Relaxed structures from a DFT study of atomic Cl adsorbed on Si-terminated IrSi(011) (axes b < a < c) precovered with 8.9 Cl per nm²

They can include metastable forms and reference structures, such as a clean host or a free molecule. Learned potentials proposed many of the starting structures, and made any amorphous part.

A slab (Cl15Ir48Si48), relaxed in rev-vdW-DF2 with the first 48 atoms held:
111
Lattice="13.176 0 0 -5.5698 11.9409 0 0 0 22.5" pbc="T T F"
Si 6.923 2.416 6
Si -0.296 2.818 6
Si 2.237 5.401 6
Si 8.194 5.803 6
Si -2.449 8.386 6
Si 3.507 8.788 6
Si 6.04 11.371 6
Si -1.179 11.774 6
Ir 0.398 0.6 6.788
Ir 4.62 2.107 6.788
Ir 8.888 3.585 6.788
Ir -0.066 5.092 6.788
Ir 4.201 6.571 6.788
Ir 8.423 8.078 6.788
Ir -0.485 9.556 6.788
Ir 3.737 11.063 6.788
Ir 6.696 0.194 7.05
Ir 10.963 1.672 7.05
Ir 2.009 3.179 7.05
Ir 6.277 4.657 7.05
Ir -2.677 6.164 7.05
Ir 1.59 7.643 7.05
Ir 5.812 9.15 7.05
Ir -3.096 10.628 7.05
Si 2.703 0.961 7.837
Si 8.66 1.364 7.837
Si 11.193 3.947 7.837
Si 3.973 4.349 7.837
Si 6.506 6.932 7.837
Si -0.713 7.334 7.837
Si 1.82 9.917 7.837
Si 7.777 10.319 7.837
Si 12.434 0.724 8.916
Si 5.215 1.126 8.916
Si 7.747 3.709 8.916
Si 0.528 4.111 8.916
Si 3.061 6.694 8.916
Si 9.018 7.096 8.916
Si -1.625 9.68 8.916
Si 4.331 10.082 8.916
Ir 10.131 0.415 9.704
Ir 1.222 1.894 9.704
Ir 5.444 3.401 9.704
Ir 9.712 4.879 9.704
Ir 0.758 6.386 9.704
Ir 5.025 7.864 9.704
Ir -3.929 9.371 9.704
Ir 0.339 10.849 9.704
Ir -1.365 2.986 9.89
Ir 6.649 10.463 9.946
Ir 3.324 0.008 9.978
Ir 7.529 1.526 9.992
Ir 2.843 4.494 9.956
Ir 7.119 5.973 9.973
Ir -1.833 7.482 9.976
Ir 2.439 8.969 10.006
Si 9.546 2.652 10.736
Si 3.503 2.296 10.783
Si -1.168 5.253 10.772
Si 4.835 5.633 10.78
Si 7.322 8.26 10.758
Si 0.158 8.624 10.782
Si 2.622 11.273 10.761
Si -4.527 11.606 10.755
Si 6.079 2.502 11.837
Si 8.644 5.073 11.83
Si 1.402 5.508 11.828
Si 3.945 8.049 11.828
Si -3.264 8.484 11.825
Si -0.707 11.073 11.841
Si 0.138 2.11 11.862
Si 5.225 11.484 11.862
Ir 11.009 1.833 12.503
Ir 2.09 3.31 12.599
Ir 6.35 4.761 12.601
Ir -2.601 6.276 12.591
Ir 1.662 7.744 12.632
Ir 5.905 9.258 12.55
Ir -3.016 10.747 12.608
Ir 6.796 0.311 12.652
Ir 8.421 2.851 12.815
Ir 7.974 7.339 12.824
Ir -0.936 8.843 12.846
Ir 3.281 10.279 12.774
Ir 7.518 11.824 12.753
Ir 4.158 1.38 12.852
Ir -0.52 4.373 12.854
Ir 3.756 5.857 12.859
Si 9.131 0.654 13.635
Si 8.108 9.622 13.637
Si 1.878 0.959 13.675
Si 4.299 3.648 13.708
Si 10.453 3.88 13.702
Si -0.386 6.64 13.707
Si 5.756 6.924 13.701
Si 1.064 9.936 13.699
Cl 0.862 3.632 14.729
Cl 7.196 3.78 14.707
Cl 9.36 6.605 14.712
Cl 2.486 6.78 14.746
Cl 4.668 9.567 14.669
Cl -2.2 9.792 14.725
Cl 5.57 0.674 14.752
Cl 9.257 0.612 15.694
Cl 1.922 0.85 15.741
Cl 7.906 9.739 15.691
Cl 4.177 3.672 15.773
Cl 10.522 3.807 15.763
Cl -0.531 6.679 15.77
Cl 5.854 6.822 15.765
Cl 1.177 9.839 15.762

A slab (Cl15Ir48Si48), relaxed in rev-vdW-DF2 with the first 48 atoms held:
111
Lattice="13.176 0 0 -5.5698 11.9409 0 0 0 22.5" pbc="T T F"
Si 6.923 2.416 6
Si -0.296 2.818 6
Si 2.237 5.401 6
Si 8.194 5.803 6
Si -2.449 8.386 6
Si 3.507 8.788 6
Si 6.04 11.371 6
Si -1.179 11.774 6
Ir 0.398 0.6 6.788
Ir 4.62 2.107 6.788
Ir 8.888 3.585 6.788
Ir -0.066 5.092 6.788
Ir 4.201 6.571 6.788
Ir 8.423 8.078 6.788
Ir -0.485 9.556 6.788
Ir 3.737 11.063 6.788
Ir 6.696 0.194 7.05
Ir 10.963 1.672 7.05
Ir 2.009 3.179 7.05
Ir 6.277 4.657 7.05
Ir -2.677 6.164 7.05
Ir 1.59 7.643 7.05
Ir 5.812 9.15 7.05
Ir -3.096 10.628 7.05
Si 2.703 0.961 7.837
Si 8.66 1.364 7.837
Si 11.193 3.947 7.837
Si 3.973 4.349 7.837
Si 6.506 6.932 7.837
Si -0.713 7.334 7.837
Si 1.82 9.917 7.837
Si 7.777 10.319 7.837
Si 12.434 0.724 8.916
Si 5.215 1.126 8.916
Si 7.747 3.709 8.916
Si 0.528 4.111 8.916
Si 3.061 6.694 8.916
Si 9.018 7.096 8.916
Si -1.625 9.68 8.916
Si 4.331 10.082 8.916
Ir 10.131 0.415 9.704
Ir 1.222 1.894 9.704
Ir 5.444 3.401 9.704
Ir 9.712 4.879 9.704
Ir 0.758 6.386 9.704
Ir 5.025 7.864 9.704
Ir -3.929 9.371 9.704
Ir 0.339 10.849 9.704
Ir -1.366 2.986 9.891
Ir 6.651 10.463 9.948
Ir 3.324 0.006 9.974
Ir 7.527 1.524 9.989
Ir 2.843 4.493 9.956
Ir 7.118 5.971 9.967
Ir -1.834 7.481 9.974
Ir 2.437 8.968 10.003
Si 9.543 2.651 10.734
Si 3.503 2.293 10.784
Si -1.169 5.255 10.772
Si 4.835 5.633 10.78
Si 7.323 8.257 10.758
Si 0.157 8.624 10.781
Si 2.624 11.271 10.762
Si -4.526 11.606 10.753
Si 6.08 2.501 11.835
Si 8.642 5.073 11.828
Si 1.4 5.506 11.828
Si 3.943 8.048 11.827
Si -3.264 8.483 11.824
Si -0.708 11.074 11.84
Si 0.138 2.108 11.863
Si 5.224 11.482 11.861
Ir 11.008 1.832 12.498
Ir 5.904 9.256 12.549
Ir 6.795 0.311 12.65
Ir 2.09 3.309 12.599
Ir 6.35 4.762 12.595
Ir -2.603 6.275 12.587
Ir 1.661 7.743 12.629
Ir -3.015 10.747 12.605
Ir 8.423 2.851 12.816
Ir 7.973 7.342 12.829
Ir -0.935 8.841 12.847
Ir 3.281 10.279 12.776
Ir 7.516 11.82 12.75
Ir 4.158 1.385 12.857
Ir -0.522 4.369 12.851
Ir 3.755 5.855 12.859
Si 9.132 0.654 13.636
Si 8.109 9.622 13.638
Si 1.877 0.96 13.671
Si 4.298 3.65 13.713
Si 10.451 3.878 13.703
Si -0.387 6.638 13.703
Si 5.754 6.923 13.701
Si 1.065 9.935 13.699
Cl 0.86 3.633 14.728
Cl 7.189 3.777 14.704
Cl 9.358 6.598 14.712
Cl 2.484 6.779 14.745
Cl 4.67 9.564 14.67
Cl -2.2 9.793 14.725
Cl 5.572 0.672 14.753
Cl 9.256 0.611 15.695
Cl 1.912 0.845 15.737
Cl 7.908 9.739 15.692
Cl 4.172 3.672 15.777
Cl 10.523 3.803 15.765
Cl -0.534 6.672 15.767
Cl 5.851 6.816 15.765
Cl 1.176 9.836 15.762

A slab (Cl15Ir48Si48), relaxed in rev-vdW-DF2 with the first 48 atoms held:
111
Lattice="13.176 0 0 -5.5698 11.9409 0 0 0 22.5" pbc="T T F"
Si 6.923 2.416 6
Si -0.296 2.818 6
Si 2.237 5.401 6
Si 8.194 5.803 6
Si -2.449 8.386 6
Si 3.507 8.788 6
Si 6.04 11.371 6
Si -1.179 11.774 6
Ir 0.398 0.6 6.788
Ir 4.62 2.107 6.788
Ir 8.888 3.585 6.788
Ir -0.066 5.092 6.788
Ir 4.201 6.571 6.788
Ir 8.423 8.078 6.788
Ir -0.485 9.556 6.788
Ir 3.737 11.063 6.788
Ir 6.696 0.194 7.05
Ir 10.963 1.672 7.05
Ir 2.009 3.179 7.05
Ir 6.277 4.657 7.05
Ir -2.677 6.164 7.05
Ir 1.59 7.643 7.05
Ir 5.812 9.15 7.05
Ir -3.096 10.628 7.05
Si 2.703 0.961 7.837
Si 8.66 1.364 7.837
Si 11.193 3.947 7.837
Si 3.973 4.349 7.837
Si 6.506 6.932 7.837
Si -0.713 7.334 7.837
Si 1.82 9.917 7.837
Si 7.777 10.319 7.837
Si 12.434 0.724 8.916
Si 5.215 1.126 8.916
Si 7.747 3.709 8.916
Si 0.528 4.111 8.916
Si 3.061 6.694 8.916
Si 9.018 7.096 8.916
Si -1.625 9.68 8.916
Si 4.331 10.082 8.916
Ir 10.131 0.415 9.704
Ir 1.222 1.894 9.704
Ir 5.444 3.401 9.704
Ir 9.712 4.879 9.704
Ir 0.758 6.386 9.704
Ir 5.025 7.864 9.704
Ir -3.929 9.371 9.704
Ir 0.339 10.849 9.704
Ir 3.321 0 9.89
Ir -1.84 7.477 9.946
Ir 7.529 1.509 9.956
Ir -1.37 2.988 9.973
Ir 2.853 4.496 9.976
Ir 7.125 5.984 10.006
Ir 2.441 8.964 9.978
Ir 6.645 10.482 9.992
Si -4.513 11.607 10.735
Si 3.518 2.268 10.772
Si 9.521 2.648 10.78
Si -1.167 5.275 10.758
Si 4.845 5.639 10.782
Si 7.309 8.288 10.76
Si 0.159 8.62 10.754
Si 2.62 11.252 10.783
Si 0.154 2.087 11.83
Si 6.088 2.522 11.828
Si 8.631 5.063 11.828
Si 1.423 5.498 11.824
Si 3.979 8.088 11.841
Si 5.196 11.458 11.837
Si -3.265 8.499 11.862
Si -0.745 11.066 11.862
Ir -2.585 6.273 12.549
Ir -3.05 10.789 12.503
Ir 6.777 0.324 12.598
Ir 11.037 1.776 12.601
Ir 2.086 3.291 12.591
Ir 6.348 4.759 12.631
Ir 1.67 7.761 12.608
Ir 5.912 9.267 12.651
Ir -0.516 4.353 12.824
Ir 3.75 5.857 12.846
Ir 7.968 7.293 12.773
Ir -0.971 8.839 12.753
Ir 7.538 11.807 12.815
Ir 4.166 1.388 12.854
Ir 8.442 2.872 12.859
Ir 3.274 10.335 12.851
Si -0.382 6.637 13.636
Si 8.247 9.61 13.635
Si 8.986 0.663 13.708
Si 1.963 0.895 13.702
Si 4.3 3.654 13.707
Si 10.442 3.938 13.701
Si 5.751 6.95 13.7
Si 0.995 9.914 13.675
Cl 5.548 0.646 14.728
Cl 11.882 0.795 14.707
Cl 0.87 3.62 14.712
Cl 7.172 3.793 14.746
Cl 9.354 6.581 14.669
Cl 2.486 6.806 14.725
Cl 4.686 9.629 14.751
Cl -0.584 6.754 15.69
Cl 8.373 9.566 15.694
Cl 1.04 9.805 15.741
Cl 8.863 0.687 15.773
Cl 2.032 0.822 15.763
Cl 4.155 3.693 15.77
Cl 10.541 3.836 15.765
Cl 5.864 6.854 15.762

A slab (Cl15Ir48Si48), relaxed in rev-vdW-DF2 with the first 48 atoms held:
111
Lattice="13.176 0 0 -5.5698 11.9409 0 0 0 22.5" pbc="T T F"
Si 6.923 2.416 6
Si -0.296 2.818 6
Si 2.237 5.401 6
Si 8.194 5.803 6
Si -2.449 8.386 6
Si 3.507 8.788 6
Si 6.04 11.371 6
Si -1.179 11.774 6
Ir 0.398 0.6 6.788
Ir 4.62 2.107 6.788
Ir 8.888 3.585 6.788
Ir -0.066 5.092 6.788
Ir 4.201 6.571 6.788
Ir 8.423 8.078 6.788
Ir -0.485 9.556 6.788
Ir 3.737 11.063 6.788
Ir 6.696 0.194 7.05
Ir 10.963 1.672 7.05
Ir 2.009 3.179 7.05
Ir 6.277 4.657 7.05
Ir -2.677 6.164 7.05
Ir 1.59 7.643 7.05
Ir 5.812 9.15 7.05
Ir -3.096 10.628 7.05
Si 2.703 0.961 7.837
Si 8.66 1.364 7.837
Si 11.193 3.947 7.837
Si 3.973 4.349 7.837
Si 6.506 6.932 7.837
Si -0.713 7.334 7.837
Si 1.82 9.917 7.837
Si 7.777 10.319 7.837
Si 12.434 0.724 8.916
Si 5.215 1.126 8.916
Si 7.747 3.709 8.916
Si 0.528 4.111 8.916
Si 3.061 6.694 8.916
Si 9.018 7.096 8.916
Si -1.625 9.68 8.916
Si 4.331 10.082 8.916
Ir 10.131 0.415 9.704
Ir 1.222 1.894 9.704
Ir 5.444 3.401 9.704
Ir 9.712 4.879 9.704
Ir 0.758 6.386 9.704
Ir 5.025 7.864 9.704
Ir -3.929 9.371 9.704
Ir 0.339 10.849 9.704
Ir -1.366 2.985 9.891
Ir 6.65 10.462 9.947
Ir 3.324 0.009 9.981
Ir 7.528 1.524 9.986
Ir 2.843 4.495 9.957
Ir 7.12 5.974 9.974
Ir -1.834 7.48 9.971
Ir 2.438 8.967 10.007
Si 9.541 2.652 10.736
Si 3.503 2.297 10.781
Si -1.169 5.254 10.771
Si 4.836 5.632 10.78
Si 7.323 8.26 10.757
Si 0.156 8.622 10.784
Si 2.622 11.272 10.76
Si -4.527 11.604 10.755
Si 6.081 2.5 11.836
Si 8.645 5.069 11.831
Si 1.399 5.506 11.829
Si 3.943 8.045 11.828
Si -3.263 8.482 11.824
Si -0.708 11.07 11.84
Si 0.135 2.105 11.862
Si 5.225 11.48 11.861
Ir 11.006 1.828 12.5
Ir 6.798 0.311 12.647
Ir 2.088 3.307 12.597
Ir 6.35 4.758 12.601
Ir -2.598 6.278 12.585
Ir 1.661 7.74 12.636
Ir 5.904 9.254 12.55
Ir -3.016 10.743 12.609
Ir 4.156 1.374 12.848
Ir 8.426 2.853 12.821
Ir 7.973 7.332 12.821
Ir 3.281 10.276 12.774
Ir 7.516 11.818 12.752
Ir -0.524 4.367 12.852
Ir 3.754 5.852 12.857
Ir -0.933 8.844 12.851
Si 9.129 0.651 13.636
Si 8.108 9.617 13.634
Si 1.876 0.957 13.672
Si 4.297 3.643 13.705
Si 10.455 3.874 13.708
Si -0.387 6.637 13.704
Si 5.753 6.921 13.698
Si 1.066 9.934 13.701
Cl 5.569 0.672 14.749
Cl 0.863 3.637 14.727
Cl 7.192 3.777 14.71
Cl 9.359 6.599 14.71
Cl 2.492 6.781 14.748
Cl 4.67 9.571 14.671
Cl -2.2 9.792 14.729
Cl 9.252 0.61 15.695
Cl 1.913 0.848 15.737
Cl 7.907 9.729 15.689
Cl 4.171 3.665 15.769
Cl 10.525 3.801 15.77
Cl -0.531 6.671 15.768
Cl 5.851 6.818 15.762
Cl 1.179 9.838 15.763

A slab (Cl15Ir48Si48), relaxed in rev-vdW-DF2 with the first 48 atoms held:
111
Lattice="13.176 0 0 -5.5698 11.9409 0 0 0 22.5" pbc="T T F"
Si 6.923 2.416 6
Si -0.296 2.818 6
Si 2.237 5.401 6
Si 8.194 5.803 6
Si -2.449 8.386 6
Si 3.507 8.788 6
Si 6.04 11.371 6
Si -1.179 11.774 6
Ir 0.398 0.6 6.788
Ir 4.62 2.107 6.788
Ir 8.888 3.585 6.788
Ir -0.066 5.092 6.788
Ir 4.201 6.571 6.788
Ir 8.423 8.078 6.788
Ir -0.485 9.556 6.788
Ir 3.737 11.063 6.788
Ir 6.696 0.194 7.05
Ir 10.963 1.672 7.05
Ir 2.009 3.179 7.05
Ir 6.277 4.657 7.05
Ir -2.677 6.164 7.05
Ir 1.59 7.643 7.05
Ir 5.812 9.15 7.05
Ir -3.096 10.628 7.05
Si 2.703 0.961 7.837
Si 8.66 1.364 7.837
Si 11.193 3.947 7.837
Si 3.973 4.349 7.837
Si 6.506 6.932 7.837
Si -0.713 7.334 7.837
Si 1.82 9.917 7.837
Si 7.777 10.319 7.837
Si 12.434 0.724 8.916
Si 5.215 1.126 8.916
Si 7.747 3.709 8.916
Si 0.528 4.111 8.916
Si 3.061 6.694 8.916
Si 9.018 7.096 8.916
Si -1.625 9.68 8.916
Si 4.331 10.082 8.916
Ir 10.131 0.415 9.704
Ir 1.222 1.894 9.704
Ir 5.444 3.401 9.704
Ir 9.712 4.879 9.704
Ir 0.758 6.386 9.704
Ir 5.025 7.864 9.704
Ir -3.929 9.371 9.704
Ir 0.339 10.849 9.704
Ir 3.32 -0.001 9.891
Ir -1.84 7.479 9.946
Ir 7.53 1.513 9.96
Ir -1.367 2.991 9.981
Ir 2.852 4.495 9.971
Ir 7.124 5.981 10.005
Ir 2.443 8.966 9.987
Ir 6.645 10.48 9.988
Si -4.516 11.605 10.735
Si 3.517 2.268 10.769
Si 9.525 2.646 10.778
Si -1.169 5.28 10.752
Si 4.842 5.636 10.782
Si 7.309 8.285 10.758
Si 0.159 8.619 10.754
Si 2.618 11.257 10.776
Si 0.154 2.075 11.832
Si 6.081 2.517 11.829
Si 8.626 5.055 11.828
Si 1.419 5.491 11.824
Si 3.978 8.076 11.842
Si 5.193 11.451 11.836
Si -3.268 8.493 11.862
Si -0.751 11.055 11.862
Ir -2.587 6.265 12.545
Ir -3.054 10.781 12.502
Ir 6.772 0.316 12.594
Ir 11.031 1.764 12.605
Ir 2.086 3.287 12.585
Ir 6.344 4.752 12.634
Ir 1.666 7.748 12.611
Ir 5.913 9.261 12.646
Ir 4.161 1.377 12.849
Ir -0.524 4.33 12.807
Ir 3.75 5.852 12.848
Ir 7.966 7.286 12.771
Ir -0.976 8.828 12.75
Ir 3.267 10.314 12.835
Ir 7.538 11.802 12.818
Ir 8.434 2.862 12.85
Si -0.383 6.622 13.625
Si 8.244 9.603 13.635
Si 8.981 0.65 13.694
Si 1.961 0.886 13.705
Si 4.297 3.646 13.703
Si 10.434 3.93 13.693
Si 5.75 6.945 13.697
Si 0.989 9.907 13.669
Cl 5.545 0.642 14.724
Cl 11.88 0.787 14.71
Cl 0.862 3.615 14.704
Cl 7.175 3.788 14.745
Cl 9.355 6.58 14.667
Cl 2.488 6.8 14.728
Cl 4.678 9.626 14.742
Cl -0.58 6.729 15.68
Cl 8.366 9.561 15.695
Cl 1.032 9.796 15.734
Cl 8.858 0.67 15.759
Cl 2.029 0.818 15.767
Cl 4.153 3.68 15.766
Cl 10.534 3.828 15.757
Cl 5.862 6.851 15.76

A slab (Cl14Ir48Si48), relaxed in rev-vdW-DF2 with the first 48 atoms held:
110
Lattice="13.176 0 0 -5.5698 11.9409 0 0 0 22.5" pbc="T T F"
Si 6.923 2.416 6
Si -0.296 2.818 6
Si 2.237 5.401 6
Si 8.194 5.803 6
Si -2.449 8.386 6
Si 3.507 8.788 6
Si 6.04 11.371 6
Si -1.179 11.774 6
Ir 0.398 0.6 6.788
Ir 4.62 2.107 6.788
Ir 8.888 3.585 6.788
Ir -0.066 5.092 6.788
Ir 4.201 6.571 6.788
Ir 8.423 8.078 6.788
Ir -0.485 9.556 6.788
Ir 3.737 11.063 6.788
Ir 6.696 0.194 7.05
Ir 10.963 1.672 7.05
Ir 2.009 3.179 7.05
Ir 6.277 4.657 7.05
Ir -2.677 6.164 7.05
Ir 1.59 7.643 7.05
Ir 5.812 9.15 7.05
Ir -3.096 10.628 7.05
Si 2.703 0.961 7.837
Si 8.66 1.364 7.837
Si 11.193 3.947 7.837
Si 3.973 4.349 7.837
Si 6.506 6.932 7.837
Si -0.713 7.334 7.837
Si 1.82 9.917 7.837
Si 7.777 10.319 7.837
Si 12.434 0.724 8.916
Si 5.215 1.126 8.916
Si 7.747 3.709 8.916
Si 0.528 4.111 8.916
Si 3.061 6.694 8.916
Si 9.018 7.096 8.916
Si -1.625 9.68 8.916
Si 4.331 10.082 8.916
Ir 10.131 0.415 9.704
Ir 1.222 1.894 9.704
Ir 5.444 3.401 9.704
Ir 9.712 4.879 9.704
Ir 0.758 6.386 9.704
Ir 5.025 7.864 9.704
Ir -3.929 9.371 9.704
Ir 0.339 10.849 9.704
Ir 7.521 1.508 9.88
Ir -1.846 7.467 9.95
Ir -2.251 11.937 9.881
Ir -1.378 2.985 9.963
Ir 2.852 4.508 9.985
Ir 7.125 5.981 9.998
Ir 2.442 8.953 9.987
Ir 6.644 10.484 9.995
Si 3.505 2.278 10.745
Si 0.16 8.618 10.744
Si 2.617 11.248 10.738
Si -4.527 11.62 10.71
Si 9.493 2.644 10.771
Si -1.166 5.266 10.767
Si 4.847 5.636 10.786
Si 7.304 8.284 10.759
Si 0.131 2.098 11.824
Si 8.628 5.053 11.829
Si 1.415 5.524 11.841
Si 3.957 8.068 11.847
Si 5.166 11.447 11.841
Si 6.083 2.497 11.861
Si -3.278 8.468 11.859
Si -0.759 11.066 11.898
Ir -3.084 10.774 12.446
Ir 6.819 0.294 12.478
Ir 11.023 1.779 12.57
Ir 2.078 3.28 12.592
Ir 6.341 4.754 12.623
Ir -2.594 6.253 12.569
Ir 5.895 9.244 12.641
Ir 4.163 1.335 12.745
Ir 1.657 7.785 12.661
Ir -1.005 8.814 12.716
Ir -0.513 4.371 12.844
Ir 3.733 5.837 12.848
Ir 7.96 7.286 12.772
Ir 7.5 11.793 12.784
Ir 8.428 2.859 12.864
Ir 3.259 10.334 12.851
Si 1.944 0.884 13.631
Si 8.232 9.609 13.622
Si 0.916 10.04 13.619
Si 8.883 0.656 13.725
Si 4.313 3.581 13.666
Si 10.438 3.924 13.7
Si -0.38 6.652 13.653
Si 5.74 6.931 13.696
Cl 11.847 0.782 14.685
Cl 0.878 3.602 14.717
Cl 7.175 3.789 14.745
Cl 9.345 6.586 14.682
Cl 4.647 9.618 14.733
Cl 2.497 6.818 14.754
Cl 2.152 0.769 15.681
Cl 4.192 3.575 15.733
Cl -0.576 6.804 15.706
Cl 8.344 9.581 15.682
Cl 0.607 10.24 15.651
Cl 8.793 0.674 15.788
Cl 10.535 3.822 15.766
Cl 5.849 6.842 15.76
